formula & space group & system & method & average κ_L at 300 K (MLIP, BTE) [W m⁻¹ K⁻¹] & largest eigenvalue of the κ_l tensor at 300 K (MLIP + BTE) [W m⁻¹ K⁻¹] & κ_L along the lowest-κ direction at 300 K (MLIP, BTE) [W m⁻¹ K⁻¹] & ratio of largest to smallest principal lattice thermal conductivity at 300 K from the phonon Boltzmann equation with a machine-learnt potential & average isotopically pure lattice thermal conductivity at 300 K (BTE, machine-learning potential) [W m⁻¹ K⁻¹] & mean relative phonon linewidth at 300 K (BTE, machine-learning potential) [%] \\
\hline
PbBiMnO4 & P21/c & temperature: 300 & Boltzmann equation in PET-OMat, on a structure that the potential relaxed and DFT didn't & 0.99 & 1.17 & 0.88 & 1.33 & 0.99 & 5.96 \\